First-principles data

## O interstitial near the amorphous HfO2/amorphous In2O3 interface, 6.8 Å into the amorphous In2O3 from interface 1, bonded to 1 In + 2 O at charge +2, bonded to 4 In at charge -2
HSE06 results
remark: one site in one model; the glass itself may hold the carrier; the defect moves or rebonds away from this site; its depth differs with its charge; this method missed its lab check
thermodynamic transition level ε(+2/0) relative to the valence band maximum of amorphous In2O3: 1.50 eV
thermodynamic transition level (+2/0), energy below the conduction band minimum of amorphous In2O3: 0.54 eV
thermodynamic transition level ε(+2/0) relative to the valence band maximum of amorphous HfO2: 1.73 eV
thermodynamic transition level (+2/0), energy below the conduction band minimum of amorphous HfO2: 3.82 eV

## dissociation of adsorbed SiH2Cl to adsorbed SiHCl and H on Sc/Si-terminated ScSi(010) (unit cell with c < a < b)
harmonic transition-state theory on rev-vdW-DF2 results
remark: this method missed its lab check on barriers; the barrier may be far too high, as the top wasn't joined to the reactant; no saddle, as the path falls straight to the products
200 °C forward rate constant, log10(k/s⁻¹): 8.2
300 °C forward rate constant, log10(k/s⁻¹): 8.9
400 °C forward rate constant, log10(k/s⁻¹): 9.4

## SiO2(101) (α-cristobalite, 4.9 single silanols/nm²), band of the bend of OH bonded to Hf and Si (one mode per cell) at the reacting site before the step O-HfCl3* + H2 → O-HfHCl2* + HCl (earlier: HfCl4 binds at O-H and loses Cl as HCl), 1.6 nm² cell
PBEsol results
remark: not checked against measurements
infrared intensity I_⊥ (per cell, field perpendicular to the surface plane): 100 km/mol

## amorphous ternary oxide containing gallium and zinc in a mole ratio of 5 to 1, Ga atom (neighbours O at 1.84, 1.85 and 1.86 Å; H at 1.58 Å; nearest metal Ga at 3.00 Å; 1.58 Å from the defect) at interstitial H (charge -1; as H on metal; nearest metals Ga at 1.6 Å, Zn at 1.9 Å, Ga at 3.0 Å, Ga at 3.2 Å and Ga at 3.2 Å)
r²SCAN ΔSCF results
remark: not checked against measurements; a learned potential made the glass; usually not the lowest form at this charge; without the cell's charged background, about 0.2 eV higher per unit of positive charge
Ga 2p core-level shift (CLS) from the mean Ga binding energy in the pristine film: 0.27 eV

## wurtzite GaN with Be on 8.33% of the cation sites and Si on 8.33% of the cation sites, stress-free, one quasi-random Ga40Be4Si4N48 cell, uniform polarization reversal through the layered hexagonal structure
r²SCAN+rVV10 results
volume per cation at the transition state: 21.33 Å3
ratio of lattice constants c/a at the transition state: 1.454
calculated band-gap energy (at the transition state): 2.05 eV

## amorphous 1:1:4 indium-gallium-zinc oxide, H atom (neighbours Ga at 1.68 Å (which has 4 O), Zn at 1.71 Å (4 O), Zn at 2.20 Å (4 O); nearest O at 2.38 and 2.41 Å) at an O vacancy holding one H (charge 0; as H on metal; the missing O was bonded to 2 Ga and 2 Zn; nearest metals Ga at 1.8 Å, Zn at 1.8 Å, Zn at 2.5 Å, Ga at 2.6 Å and Zn at 3.3 Å)
r2SCAN results
remark: not checked against measurements; a learned potential made the glass; it may ionize in a larger cell; this form is never the stable one in HSE06
¹H a_iso: 10 MHz
principal value of A(¹H) with the smallest magnitude: 8.8 MHz
principal ¹H hyperfine coupling constant of intermediate magnitude: 9.3 MHz
largest-magnitude principal value of the ¹H hyperfine tensor: 11.8 MHz

## TiB2 in P6/mmm, V migration by the interstitial mechanism
r2SCAN results
q_Bader(V) at the transition state: 0.54 e
magnetic moment of V at the transition state: 0 μ_B
relaxation volume ΔV_rel at the transition state: 19.9 Å3
d_min(V-B) at the TS: 1.88 angstrom
d_min(V-Ti) at the TS: 1.96 angstrom

## zinc-blende gallium(III) arsenide, S_{As}–H_{i}, net spin 0 μB at charge +2 and 1 μB at charge +1, in a metastable form at charge +1
r2SCAN results
remark: one charge is never the lowest (negative U); the pair isn't bound at some charges; such energies were too low in their lab check
vertical photoionisation energy for electron release from charge state +1: 0.65 eV
vertical photoluminescence energy for hole capture at charge +1: 0.31 eV

## polar orthorhombic (Pca21) HfO2 with Ca on 6.25% of the cation sites and compensating vacancies on 3.12% of the O sites, (001) film at +2% biaxial strain, one quasi-random Hf30Ca2O62 cell, uniform polarization reversal with oxygen crossing the cation planes, through Pbcm
r²SCAN+rVV10 results
anion switching displacement relative to the cations (mean): 0.722 angstrom
path-averaged dynamical charge of the anion: -2.05 e

## CH3OH* → CH3O* + H* on Ru(0001) precovered with 2.9 tmm nm⁻², 1.02 nm² cell, tmm: trimethylenemethane
rev-vdW-DF2 results
remark: this method missed its lab check on clean surfaces' barriers
forward barrier E_a,fwd, referenced to the adsorbed reactant: 0.82 eV
activation barrier for the back reaction starting from separately adsorbed products: 1.33 eV
transition-state energy referenced to the vapor-phase reactant: 0.56 eV

## O interstitial near the amorphous Al2O3/amorphous InGa3Zn2O8 interface, 0.2 Å into the amorphous InGa3Zn2O8 from interface 1, bonded to 1 O at charge +2, bonded to 2 Ga + 2 Zn at charge -2
HSE06 results
remark: one site in one model; the defect moves or rebonds away from this site; its depth differs with its charge; this method missed its lab check
Hubbard U of the defect level, U_eff, with q = -1 as the middle charge state: -0.31 eV

## 4H-silicon carbide, Mg_{Si}–Si_{C}, 4H polytype, charge +3, spin 1/2, on the quasi-cubic site of C and the quasi-cubic site of Si, about Cs symmetry, nucleus: Mg with 3 C at 2.15 to 2.52 Å and 3 Si at 2.37 to 2.39 Å, part of the defect, 2.37 Å from the atom with the most spin
DD-PBE0 on HSE06 geometries results
remark: the sign means little, as η is near 1
²⁵Mg quadrupolar coupling constant C_Q: -16.6 MHz

## wurtzite aluminum nitride, Mg_{Al}–V_{Al}, net spin 2 μB at charge +2 and 1 μB at charge +1, in a metastable form at charge +1
r2SCAN results
remark: the same atoms are lower as another defect; one charge is never the lowest (negative U)
configuration-coordinate difference ΔQ between the q = +2 and q = +1 equilibrium geometries: 1.10 amu^½ Å
maximum atomic displacement between charge states +2 and +1: 0.12 angstrom

## near-interface hydrogen interstitial in SiO2/4H-SiC(1-100), 1.8 Å into the amorphous SiO2 from interface 2, bonded to 1 O at charge +1, bonded to 1 C at charge -1
HSE06 results
remark: one site in one model; the H stays a proton, with its electrons on the stack's own atoms; this method missed its lab check
Fermi contact term of the C-13 hyperfine interaction on the highest-spin-density atom, charge state 0: 103.0 MHz

## interstitial O near the interfaces of the Si(001)/SiO2/Hf0.5Zr0.5O2 stack, 6.5 Å into the Si from interface 1, the upper (001) face of Si against SiO2, bonded to 2 Si at charge 0
TASK results
remark: one site in one model; shallow levels aren't counted
equilibrium charge state for any Fermi level position in the Si gap: 0.00 e

## 4L GaS (AbbA/CaaC/AbbA/BaaB), sites lettered from the bottom, anions in capitals
HSE06 on r²SCAN+rVV10 geometries results
remark: not checked against measurements
layer-projected weight of the conduction band minimum (CBM) on layer 1 from the bottom: 4 %
layer-projected weight of the conduction band minimum (CBM) on layer 2 from the bottom: 26 %
layer-projected weight of the conduction band minimum (CBM) on layer 3 from the bottom: 46 %
layer-projected weight of the conduction band minimum (CBM) on layer 4 from the bottom: 24 %